Within r²SCAN+D4, MgO6Zn5 (P-3m1, trigonal) is found to have a static dielectric constant κ of 20.3.
ordered K0.5Rb1.5Se0.5Te0.5 (R3m, rhombohedral) was studied in r²SCAN, where its static dielectric constant κ equals 6.0.